{"formula": "SiH2CH3 adsorbed on the CH2CHCH2-precovered (3.4 nm⁻²), Co/Si-terminated CoSi(100) surface", "case": "A = 1.17 nm²", "xc": "r2SCAN+rVV10//rev-vdW-DF2", "remark": "the same calculation in rev-vdW-DF2 missed its lab check on clean surfaces; the layer rearranges into a higher form than its reference, and a lower one may exist; the slab's lower magnetic state isn't used", "formation energy (against CH4(g), SiH4(g) and H2(g)) [eV]": -0.47, "change in adsorption energy from the clean surface (positive if weaker) [eV]": 0.78}
{"formula": "amorphous In-Zn mixed oxide with a molar In-to-Zn ratio of 1:3", "case": "In atom (bonded to 5 O; 2.78 Å from the defect) at interstitial H (charge -1; as a hydroxyl; nearest metals Zn at 2.3 Å, Zn at 2.4 Å, Zn at 2.5 Å, Zn at 2.5 Å and Zn at 2.5 Å)", "xc": "r2SCAN meta-GGA", "remark": "not checked against measurements; a learned potential made the glass; it may ionize in a larger cell; metals trap two of the electrons, and in HSE06 such forms are almost never as stable as charge +1; without the cell's charged background, about 0.2 eV higher per unit of positive charge; with the core hole its sign may differ", "initial-state In 1s binding-energy shift (relative to its element's mean in the defect-free film) [eV]": 0.22, "initial-state In 1s binding-energy shift (relative to the same atom without the defect) [eV]": 0.08}